- 3R-CuYO₂, missing oxygen atom: r2SCAN with HSE06 band edges (remark: further charges may be stable) ZPL energy for electron capture by the +1 charge state 2.52 eV, relaxation energy for electron capture in charge state +1 0.74 eV, mean energy of the phonons coupled to electron capture by a center of charge +1 32 meV, lower limit of the Huang-Rhys parameter for electron capture at q = +1 23.0, classical barrier for electron capture by multiphonon emission at a center of charge +1 1.08 eV, luminescence band maximum for radiative capture of an electron by the defect with charge +1 1.79 eV
- CdZnS2 (space group P-4m2), S on Zn's site: r2SCAN with HSE06 band edges ZPL for capture of a valence-band hole (initial charge state -1) 1.77 eV, Franck-Condon shift d_FC for capture of a hole by a center of charge -1 1.06 eV, average phonon energy for hole capture in charge state -1 15 meV, Huang–Rhys factor (lower bound) for hole capture in the -1 charge state 70.0, classical nonradiative hole-trapping barrier (defect charge -1 before capture) 0.12 eV, emission maximum assuming radiative hole capture by a center of charge -1 0.71 eV
- NbLuO₄ (space group #13), nitrogen atom occupying an oxygen lattice site, 4g site at (0.26, 0.44, 0.98): r2SCAN with HSE06 band edges (remark: further charges may be stable) ZPL energy for electron capture by the 0 charge state 3.18 eV, relaxation energy for electron capture in charge state 0 1.18 eV, mean energy of the phonons coupled to electron capture by a center of charge 0 57 meV, lower limit of the Huang-Rhys parameter for electron capture at q = 0 20.6, classical barrier for electron capture by multiphonon emission at a center of charge 0 0.85 eV, luminescence band maximum for radiative capture of an electron by the defect with charge 0 2.00 eV
- SrSn(PO4)2 (space group C2/c), Sn on Sr's site: r2SCAN with HSE06 band edges (remark: further charges may be stable) ZPL energy for electron capture by the +1 charge state 4.32 eV, relaxation energy for electron capture in charge state +1 1.25 eV, mean energy of the phonons coupled to electron capture by a center of charge +1 68 meV, lower limit of the Huang-Rhys parameter for electron capture at q = +1 18.4, classical barrier for electron capture by multiphonon emission at a center of charge +1 1.88 eV, luminescence band maximum for radiative capture of an electron by the defect with charge +1 3.07 eV
- NbInBa₂O₆ (space group #225), missing barium atom: r2SCAN with HSE06 band edges (remark: further charges may be stable) ZPL energy for electron capture by the -1 charge state 4.40 eV, relaxation energy for electron capture in charge state -1 1.14 eV, mean energy of the phonons coupled to electron capture by a center of charge -1 50 meV, lower limit of the Huang-Rhys parameter for electron capture at q = -1 23.1, classical barrier for electron capture by multiphonon emission at a center of charge -1 2.32 eV, luminescence band maximum for radiative capture of an electron by the defect with charge -1 3.25 eV
- CaSrSi (space group #62), missing calcium atom: r2SCAN with HSE06 band edges (remark: further charges may be stable) ZPL energy for electron capture by the +3 charge state 0.57 eV, relaxation energy for electron capture in charge state +3 0.16 eV, luminescence band maximum for radiative capture of an electron by the defect with charge +3 0.40 eV, emission bandwidth at room temperature for electron capture by a center of charge +3 0.22 eV
- Ag2GaAlTe4 (space group I-4), Tm on Ag's site, site 2a at 0 0 0: r2SCAN+rVV10 with HSE06 band edges (remark: further charges may be stable) ZPL for capture of a valence-band hole (initial charge state +1) 1.16 eV, Franck-Condon shift d_FC for capture of a hole by a center of charge +1 0.16 eV, average phonon energy for hole capture in charge state +1 19 meV, Huang–Rhys factor (lower bound) for hole capture in the +1 charge state 8.8, classical nonradiative hole-trapping barrier (defect charge +1 before capture) 1.51 eV, emission maximum assuming radiative hole capture by a center of charge +1 0.99 eV
- CaLi₂GeO₄ (space group #121), lithium antisite on the calcium site: r2SCAN with HSE06 band edges (remark: further charges may be stable) ZPL energy for electron capture by the 0 charge state 4.78 eV, relaxation energy for electron capture in charge state 0 1.18 eV, mean energy of the phonons coupled to electron capture by a center of charge 0 62 meV, lower limit of the Huang-Rhys parameter for electron capture at q = 0 19.1, classical barrier for electron capture by multiphonon emission at a center of charge 0 2.75 eV, luminescence band maximum for radiative capture of an electron by the defect with charge 0 3.60 eV